Computed values

| formula | space group | case | method | remark | electron band mass [m_e] | experimental value |
|---|---|---|---|---|---|---|
| Pb3Zr2O7 | I4/mmm | - | WC | - | 0.40 | - |
| ZnSiO3 | R32 | - | DFT-r2SCAN | - | 0.34 | - |
| HfZr2SnO8 | Amm2 | under +4.5% shear between [001] and [100] | DFT-PBEsol | - | 0.54 | - |
| Sc2O2S | P6_3/mmc | uniaxial ε_[1-100] = +1.5%, ε⊥ = 0 | DFT-PBE | - | 0.81 | - |
| Sn2PtS6 | P-3m1 | - | GLLB-SC | - | 0.43 | - |
| GeSiO4 | P2_1/c | - | PBE+D3 | - | 0.36 | - |
| CsCu2Cl3 | Cmcm | (001)-plane biaxial strain: +0.8% | DFT-PBEsol | - | 0.40 | - |
| MgNiTi2O6 | R3 | - | DFT-PBEsol | doubtful | 2.92 | - |
| 2H-WSe2 | P6_3/mmc | under +1.5% shear between [1-100] and [0001] | DFT-r2SCAN | doubtful | 0.45 | - |
| Ge4SSe2Te | Pm | uniaxial [100] strain of +3.6% | DFT (LDA) | - | 0.26 | - |
| wurtzite AlN | P63mc | -2% uniaxial strain along [0001] | PBE+D2 | - | 0.30 | - |
| SrSnO3 | Cmmm | in the unit cell of SrTiO3 | DFT-PBEsol | - | 0.25 | - |
| In6Se5S | - | free-standing 2D crystal, uniaxial Δa/a0 = -2%, with a the shortest lattice vector | DFT-PBEsol | - | 0.19 | - |
| Pb2ZrTiO6 | Pmm2 | (100) plane strained biaxially by -2.25%, remaining dimensions unchanged | DFT-PBE | doubtful | 0.93 | - |
| Ge3Si3N8 | R3 | - | DFT-PBE | - | 0.35 | - |
| Ga2AlBAs4 | Cm | - | LAK | - | 0.29 | - |
| Ge2HfN4 | Pm | - | DFT-PBE | - | 0.29 | - |
| Ge3Zr2HfO9 | P-3m1 | - | DFT-PBE | - | 0.58 | - |
| MgZr2O5 | Cmcm | - | DFT-PBEsol | - | 1.50 | - |
| NaLaZr2O6 | Pmma | (010)-plane biaxial strain: +1.2% | DFT-PBE | - | 0.79 | - |
| Pb2HfSnO6 | R3m | - | PBEsol+U | - | 0.35 | - |
| GaAlN2 | C2 | - | RPBE | - | 0.25 | - |
| MgZnGe2O6 | C2/c | in the unit cell of MgZnSi2O6 | DFT-r2SCAN | - | 0.35 | - |
| GeBi4Te7 | P-3m1 | - | DFT-r2SCAN | - | 0.13 | electron mass 0.27 m_e (conductivity mass, strongly degenerate n-type, reflectivity) |